Calculated properties

- gaseous GeH3OOH: ωB97X-D3(BJ) dipole moment 1.66 D